According to PBEsol, polar orthorhombic (Pca21) ZrO2 with Al on 3.12% of the cation sites and V on 3.12% of the cation sites (stress-free, one quasi-random Zr30AlVO64 cell, single domain, axis 1 the long one and 3 along the polarization as counted from fluorite) (remark: not checked against measurements) has a second-order elastic constant C44 of 70 GPa, a second-order elastic constant C55 of 68 GPa and a second-order elastic constant C66 of 100 GPa.

According to PW6B95-D3(BJ)//ωB97X-D3(BJ), the gas-phase protolysis Pt(CH3)2(cod) + HBr → Pt(CH3)(cod)Br + CH4 (cod: 1,5-cyclooctadiene) (remark: the same calculation in ωB97M-V missed its lab check on activation energies) has an activation enthalpy at 298 K relative to the separated reactants on the singlet surface of 25.4 kJ mol⁻¹.